DFT results

Crystal; Space group; Case; Theory; Remark; Result
LuGaO3; P63cm; -; PBE0; without LO-TO splitting; top zone-centre optical mode 728 cm^-1
NbMo4(110) slab; C2/m; -; r2SCAN; -; specific surface energy 3.20 J/m2
CaTm2Te4(111) slab; P2/m; -; r2SCAN; 4f levels left out; ionization energy 5.23 eV
Y3As2Te; P-3m1; pair: As Te; PET-MAD, in a cluster expansion on structures that the potential relaxed and DFT didn't; -; "disordering temperature from a cluster expansion fitted to a machine-learning potential 500 K; complete disordering temperature (MLIP-based cluster expansion) 530 K; fraction of antisite defects at 1000 K (ML potential cluster expansion) 66.6 %; ordering energy from an MLIP-based cluster expansion 20 meV per atom"